First-principles data

We ran DFT-r2SCAN on orthorhombic ZrMnAl (space group Imma) and found that its R at λ = 450 nm is 47 %, its R at λ = 550 nm is 49 %, its R at λ = 633 nm is 54 % and its R at λ = 650 nm is 55 %.